DFT results

HSE06 gives a film with its surfaces parallel to the (100) planes of Zn6Ir3Mg2 (about 9 Å thick (on the ordered crystal's own axes)) a work function of 3.9 eV.

r²SCAN+D4 predicts that the (110) surface of FrTlCl3 (Fm-3m) (11.7 Å film) has an electron affinity of 5.0 eV.

rVV10 gives ordered ZnTe0.375Se0.625 (Cm, monoclinic) a mean electron mass of 0.20 electron masses.

HISS gives Sc4Y2AsS5 (P1, triclinic) a density of states within about 0.4 eV of the Fermi level of 0.368 states/eV per atom and an energy of mixing from Sc6AsS5 and Y6AsS5 in the C2/m structure of 22.90 meV/atom.

DD-r²SCANH predicts that a neutral silicon self-interstitial (Si_i) in SiCl2 (Pnma, orthorhombic) (24-atom cell) has a computed widest gap near the Fermi level of 3.687 eV and a computed gap between filled and empty levels of 3.687 eV.

r²SCAN+D3(BJ)-ATM gives Rh4MgSr (F-43m, cubic) a density of states within about 0.4 eV of the Fermi level of 0.990 states/eV per atom.

OFR2 predicts that Fe5Ga3N (I4mm, tetragonal) has a density of states within about 0.4 eV of the Fermi level of 0.892 states/eV per atom, a spin polarisation near the Fermi level of -28.01 % and a largest spin moment on one atom of 1.749 μB.

HSE06 gives Zr4ScN4(001) surface (I4/m, tetragonal) (9.1 Å film) (remark: doubtful: it includes the strain energy of another functional's geometry) a surface energy of 1.5 J/m².

r2SCAN predicts that a neutral vacancy on the molybdenum sublattice (VMo) (next to 1 Mo, 4 Ta and 3 W) in Mo4W2Ta3 (P-3m1, trigonal) (36-atom cell) has a mean outward shift of the defect site's first shell of neighbours of -0.054 Å and a largest shift of a host atom of 0.141 Å.

PBEsol+DMFT predicts that a neutral vacancy on the oxygen sublattice (VO) (site 6 of 7) in CrBaP2O7 (P-1, triclinic) (44-atom cell) has a largest lasting moment of a d shell in the paramagnet of 3.969 μB and a largest instantaneous moment of a d shell of 4.019 μB.

SCAN+rVV10 predicts that lead replacing gallium (PbGa) (next to 4 Sb) in ordered Ga0.75Al0.25As0.25Sb0.75 (Pmm2, orthorhombic) (1 in 12) (remark: doubtful: it includes the strain energy of another functional's geometry) has a substitution energy of 1.3 eV.

vdW-DF3-opt2 predicts that zinc replacing arsenic (ZnAs) in SnAu2Ba2As (P-6m2, hexagonal) (1 in 4) (remark: doubtful: it includes the strain energy of another functional's geometry) has a substitution energy of 1.0 eV.

PBEsol+DMFT predicts that orthorhombic FeBiO3(100) surface (8.3 Å film) (remark: not the ground state) has a largest lasting moment of a d shell in the paramagnet of 4.722 μB and a largest instantaneous moment of a d shell of 4.748 μB.

r2SCAN gives K5CuSb2 (R-3m) a computed band gap of 1.3 eV.

rev-vdW-DF2 predicts that TaSe3 (P21/m, monoclinic) has an energy of formation of -0.7 eV per atom.

GAM predicts that a neutral vacancy on the barium sublattice (VBa) (site 1 of 2) in HfSc2Ba3O9 (P-3m1, trigonal) (30-atom cell) has a density of states within about 0.4 eV of the Fermi level of 0.994 states/eV per atom.

PBEsol predicts that BiMnO4(010) surface (Cmmm, orthorhombic) (6.7 Å film) has a work function of 6.3 eV.

SevenNet-l3i5 (machine-learned potential) predicts that phosphorus replacing selenium (PSe) (next to 3 Cu and 1 Ta) in ordered Cu3Ta0.5Nb0.5Se4 (I-4m2, tetragonal) (1 in 16) has a substitution energy of 0.9 eV.

TM gives the (110) surface of Hf4ZrCu (P4/mmm) (8.8 Å film) a work function of 4.0 eV.

r2SCAN predicts that Cr3Nb2Si (P63/mmc, hexagonal) has a lattice constant a of 4.831 Å and a lattice constant c of 8.123 Å.

PBEsol predicts that bromine replacing boron (BrB) in FeB-type TiB (1 in 16) has a density of states within about 0.4 eV of the Fermi level of 0.491 states/eV per atom.

N12 gives arsenic replacing silicon (AsSi) in Cu2LaGeSi (I4mm, tetragonal) (1 in 5) a density of states within about 0.4 eV of the Fermi level of 0.275 states/eV per atom.

r2SCAN predicts that Sc2Y2Ge2N (I4/mmm, tetragonal) has a density of states within about 0.4 eV of the Fermi level of 0.612 states/eV per atom.

HSE06 predicts that lead replacing bismuth (PbBi) in BiCu2TlCl6 (R-3, rhombohedral) (1 in 4) has a computed widest gap near the Fermi level of 2.814 eV, a net spin moment of the cell of 1 μB and a largest spin moment on one atom of 0.100 μB.